{"compound": "4H-SiC", "space_group": "P63mc", "system": "B on Si's site next to Mg on Si's site, on the quasi-cubic site of Si and the quasi-cubic site of Si, net spin 1 μB at charge -2 and 0 μB at charge -3, in a metastable form at charge -3", "method": "HISS", "remark": "the pair isn't bound at some charges; such values missed their lab check", "reorganisation energy λ for q = -2, starting at the q = -3 equilibrium geometry [eV]": 0.48, "Huang–Rhys factor in charge state -2, starting from the geometry of charge state -3": 6.2, "effective harmonic phonon energy of the q = -2 potential energy curve in the -2/-3 configuration coordinate diagram [meV]": 72, "reorganisation energy λ for q = -3, starting at the q = -2 equilibrium geometry [eV]": 0.50, "Huang–Rhys factor in charge state -3, starting from the geometry of charge state -2": 6.2, "effective harmonic phonon energy of the q = -3 potential energy curve in the -2/-3 configuration coordinate diagram [meV]": 77}
{"compound": "α-quartz SiO2", "space_group": "P3221", "system": "P on Si's site next to a vacancy of Si, net spin 1 μB at charge 0 and 0 μB at charge -1, in a metastable form at charge 0", "method": "hybrid DFT (HSE06)", "remark": "such values missed their lab check", "reorganisation energy λ for q = 0, starting at the q = -1 equilibrium geometry [eV]": 1.07, "Huang–Rhys factor in charge state 0, starting from the geometry of charge state -1": 18, "effective harmonic phonon energy of the q = 0 potential energy curve in the 0/-1 configuration coordinate diagram [meV]": 48, "reorganisation energy λ for q = -1, starting at the q = 0 equilibrium geometry [eV]": 1.86, "Huang–Rhys factor in charge state -1, starting from the geometry of charge state 0": 29, "effective harmonic phonon energy of the q = -1 potential energy curve in the 0/-1 configuration coordinate diagram [meV]": 58}
{"compound": "hexagonal gallium mononitride", "system": "(Mg_Ga + Vac_N) complex, overall spin moment 1 μB when the defect charge is +1, 0 μB when it is 0", "method": "DFT (r2SCAN)", "remark": "one charge is never the lowest (negative U); from an extrapolated curve; such values missed their lab check", "reorganisation energy λ for q = +1, starting at the q = 0 equilibrium geometry [eV]": 0.71, "Huang–Rhys factor in charge state +1, starting from the geometry of charge state 0": 29}
{"compound": "cubic yttrium(III) oxide", "space_group": "Ia-3", "system": "Zn_Y, Y site surrounded by 6 O atoms averaging 2.28 Å away, m_tot(q = -1) = 0 μB, m_tot(q = -2) = 1 μB", "method": "hybrid DFT (HSE06)", "remark": "it has rearranged away from the named sites; one charge is never the lowest (negative U); such values missed their lab check", "reorganisation energy λ for q = -1, starting at the q = -2 equilibrium geometry [eV]": 1.73}
{"compound": "monoclinic HfO2", "space_group": "P21/c", "system": "Nb on Hf's site next to interstitial H, net spin 1 μB at charge -1 and 2 μB at charge -2, in a metastable form at charge -1", "method": "DD-r²SCAN", "remark": "the pair isn't bound at some charges; such values missed their lab check", "reorganisation energy λ for q = -1, starting at the q = -2 equilibrium geometry [eV]": 1.02, "Huang–Rhys factor in charge state -1, starting from the geometry of charge state -2": 18, "effective harmonic phonon energy of the q = -1 potential energy curve in the -1/-2 configuration coordinate diagram [meV]": 50, "reorganisation energy λ for q = -2, starting at the q = -1 equilibrium geometry [eV]": 1.02, "Huang–Rhys factor in charge state -2, starting from the geometry of charge state -1": 19, "effective harmonic phonon energy of the q = -2 potential energy curve in the -1/-2 configuration coordinate diagram [meV]": 48}
{"compound": "zinc-blende gallium monoarsenide", "system": "(Si_As + Vac_As) complex, total magnetic moment 1 μB for q = -1 and 0 μB for q = -2, metastable configuration at q = -1", "method": "HISS", "remark": "one charge is never the lowest (negative U); the pair isn't bound at some charges; such values missed their lab check", "reorganisation energy λ for q = -1, starting at the q = -2 equilibrium geometry [eV]": 0.74, "reorganisation energy λ for q = -2, starting at the q = -1 equilibrium geometry [eV]": 0.55}
{"compound": "diamond-cubic Ge", "space_group": "Fd-3m", "system": "As on Ge's site next to Bi on Ge's site, net spin 1 μB at charge +1 and 0 μB at charge 0", "method": "HISS", "remark": "one charge is never the lowest (negative U); it has rearranged away from the named sites; such values missed their lab check", "reorganisation energy λ for q = +1, starting at the q = 0 equilibrium geometry [eV]": 0.64}
{"compound": "elemental silicon-I", "system": "(Zn_Si + F_i) complex, overall spin moment 2 μB when the defect charge is +1, 1 μB when it is 0", "method": "DD-r²SCAN", "remark": "the spin is unsure; from an extrapolated curve; such values missed their lab check", "reorganisation energy λ for q = +1, starting at the q = 0 equilibrium geometry [eV]": 0.13, "Huang–Rhys factor in charge state +1, starting from the geometry of charge state 0": 10}
{"compound": "rutile titanium(IV) oxide", "space_group": "P42/mnm", "system": "Ir_Ti, overall spin moment 2 μB when the defect charge is +1, 1 μB when it is 0", "method": "DD-r²SCAN", "remark": "depends on the cell's size; such values missed their lab check", "reorganisation energy λ for q = +1, starting at the q = 0 equilibrium geometry [eV]": 0.71, "Huang–Rhys factor in charge state +1, starting from the geometry of charge state 0": 18, "effective harmonic phonon energy of the q = +1 potential energy curve in the +1/0 configuration coordinate diagram [meV]": 29, "reorganisation energy λ for q = 0, starting at the q = +1 equilibrium geometry [eV]": 0.68, "Huang–Rhys factor in charge state 0, starting from the geometry of charge state +1": 18, "effective harmonic phonon energy of the q = 0 potential energy curve in the +1/0 configuration coordinate diagram [meV]": 29}
{"compound": "zinc-blende gallium monophosphide", "space_group": "F-43m", "system": "Ir_Ga, overall spin moment 0 μB when the defect charge is +2, 1 μB when it is +1", "method": "DFT (r2SCAN)", "remark": "such values missed their lab check", "reorganisation energy λ for q = +2, starting at the q = +1 equilibrium geometry [eV]": 0.15, "Huang–Rhys factor in charge state +2, starting from the geometry of charge state +1": 8.0, "effective harmonic phonon energy of the q = +2 potential energy curve in the +2/+1 configuration coordinate diagram [meV]": 17, "reorganisation energy λ for q = +1, starting at the q = +2 equilibrium geometry [eV]": 0.16, "Huang–Rhys factor in charge state +1, starting from the geometry of charge state +2": 8.3, "effective harmonic phonon energy of the q = +1 potential energy curve in the +2/+1 configuration coordinate diagram [meV]": 18}
{"compound": "B1 magnesium monoxide", "system": "Rh_Mg, overall spin moment 1 μB when the defect charge is +2, 0 μB when it is +1", "method": "HISS", "remark": "such values missed their lab check", "reorganisation energy λ for q = +2, starting at the q = +1 equilibrium geometry [eV]": 1.11, "Huang–Rhys factor in charge state +2, starting from the geometry of charge state +1": 14, "effective harmonic phonon energy of the q = +2 potential energy curve in the +2/+1 configuration coordinate diagram [meV]": 77, "reorganisation energy λ for q = +1, starting at the q = +2 equilibrium geometry [eV]": 1.14, "Huang–Rhys factor in charge state +1, starting from the geometry of charge state +2": 14, "effective harmonic phonon energy of the q = +1 potential energy curve in the +2/+1 configuration coordinate diagram [meV]": 76}
{"compound": "beta-Si3N4", "space_group": "P63/m", "system": "Mg on Si's site next to Si on N's site, on the N site with 3 Si neighbours at a mean 1.74 Å, net spin 0 μB at charge -1 and 1 μB at charge -2, in a metastable form at charge -1", "method": "DD-r²SCAN", "remark": "such values missed their lab check", "reorganisation energy λ for q = -1, starting at the q = -2 equilibrium geometry [eV]": 1.11, "Huang–Rhys factor in charge state -1, starting from the geometry of charge state -2": 27, "effective harmonic phonon energy of the q = -1 potential energy curve in the -1/-2 configuration coordinate diagram [meV]": 36, "reorganisation energy λ for q = -2, starting at the q = -1 equilibrium geometry [eV]": 1.63, "Huang–Rhys factor in charge state -2, starting from the geometry of charge state -1": 43, "effective harmonic phonon energy of the q = -2 potential energy curve in the -1/-2 configuration coordinate diagram [meV]": 34}
{"compound": "alpha-aluminium oxide", "system": "Mo_Al, overall spin moment 1 μB when the defect charge is -2, 0 μB when it is -3", "method": "HISS", "remark": "such values missed their lab check", "reorganisation energy λ for q = -2, starting at the q = -3 equilibrium geometry [eV]": 1.13, "Huang–Rhys factor in charge state -2, starting from the geometry of charge state -3": 14, "effective harmonic phonon energy of the q = -2 potential energy curve in the -2/-3 configuration coordinate diagram [meV]": 73, "reorganisation energy λ for q = -3, starting at the q = -2 equilibrium geometry [eV]": 1.10, "Huang–Rhys factor in charge state -3, starting from the geometry of charge state -2": 14, "effective harmonic phonon energy of the q = -3 potential energy curve in the -2/-3 configuration coordinate diagram [meV]": 71}
{"compound": "beta-gallia", "system": "S_O, O site surrounded by 3 Ga atoms averaging 1.91 Å away, m_tot(q = +2) = 0 μB, m_tot(q = +1) = 1 μB", "method": "HISS", "remark": "a lower electronic state was found; one charge is never the lowest (negative U); such values missed their lab check", "reorganisation energy λ for q = +2, starting at the q = +1 equilibrium geometry [eV]": 3.50}
{"compound": "wurtzite AlN", "space_group": "P63mc", "system": "Be on Al's site, net spin 1 μB at charge 0 and 0 μB at charge -1", "method": "DD-r²SCAN", "remark": "from an extrapolated curve; such values missed their lab check", "reorganisation energy λ for q = 0, starting at the q = -1 equilibrium geometry [eV]": 1.30, "Huang–Rhys factor in charge state 0, starting from the geometry of charge state -1": 24}
{"compound": "InGaZnO4", "space_group": "P2/m", "system": "W on In's site next to interstitial O, with its cations ordered, on the In site with 6 O neighbours at a mean 2.19 Å, net spin 0 μB at charge +3 and 1 μB at charge +2, in a metastable form at charge +2", "method": "DD-r²SCAN", "remark": "one charge is never the lowest (negative U); such values missed their lab check", "reorganisation energy λ for q = +3, starting at the q = +2 equilibrium geometry [eV]": 1.00, "Huang–Rhys factor in charge state +3, starting from the geometry of charge state +2": 37, "effective harmonic phonon energy of the q = +3 potential energy curve in the +3/+2 configuration coordinate diagram [meV]": 22, "reorganisation energy λ for q = +2, starting at the q = +3 equilibrium geometry [eV]": 1.06, "Huang–Rhys factor in charge state +2, starting from the geometry of charge state +3": 41, "effective harmonic phonon energy of the q = +2 potential energy curve in the +3/+2 configuration coordinate diagram [meV]": 22}